First-principles data

crystal & system & method & shortest bond from adsorbate O to surface Pt [Å] \\
\hline
OH over Pt(111) partly covered by a (2×2) O adlayer of one-quarter monolayer in fcc threefold hollows & coverage 0.94 per nm², intact & vdW-DF2 & 2.04 \\